Computed values

Formula  Space group  System  Functional  Remark  Result
monoclinic HfO2  P21/c  Pd on Hf's site, charge -1, spin 1/2, about C1 symmetry, nucleus: O with 2 Hf at 1.99 to 2.06 Å and 1 Pd at 2.22 Å, 2.22 Å from the atom with the most spin  DD-PBE0 on HSE06 geometries  -  isotropic ¹⁷O hyperfine coupling a -92.3 MHz; axial ¹⁷O hyperfine coupling b (A∥ = a + 2b) -20.9 MHz; quadrupole coupling eQVzz/h of ¹⁷O -3.00 MHz; net spin on the atom (in its Voronoi cell) 0.131 electrons
alpha-Al₂O₃  -  Hf–N defect pair (Hf_{Al}–N_{O}), charge +1, spin 1/2, about C1 symmetry, nucleus: O with 4 Al at 1.87 to 2.01 Å, 2.73 Å from the atom with the most spin  r²SCAN on HSE06 geometries  in a test radical the isotropic part was over 25% off the all-electron value  isotropic ¹⁷O hyperfine coupling a -5.01 MHz; axial ¹⁷O hyperfine coupling b (A∥ = a + 2b) -3.99 MHz